* NaNbTe2 (space group P63/mmc): r2SCAN+rVV10 formation enthalpy -0.77 eV atom⁻¹
* orthorhombic Cs₄KGeAs₃ (space group #62): HSE06 formation enthalpy -0.45 eV atom⁻¹
* orthorhombic Zn₄SeS₃ (space group #38): r2SCAN formation enthalpy -0.89 eV atom⁻¹
* monoclinic CsNa₂Be₆(BO₃)₅ (space group #5): r2SCAN formation enthalpy -2.71 eV atom⁻¹
* cubic In₈AsP₇ (space group #216): r2SCAN+rVV10 formation enthalpy -0.35 eV atom⁻¹
* rhombohedral Sn₃S₅ (space group #160): HSE06+D3 formation enthalpy -0.47 eV atom⁻¹
* orthorhombic CrHf₂Ge₂TaN₈ (space group #17): PBEsol formation enthalpy -0.88 eV atom⁻¹
* cubic Zr₂W₂O₇ (space group #227): r2SCAN+U formation enthalpy -2.76 eV atom⁻¹